La3ScNi4 (space group No. 6) by DFT-r2SCAN => formation enthalpy -0.28 eV atom⁻¹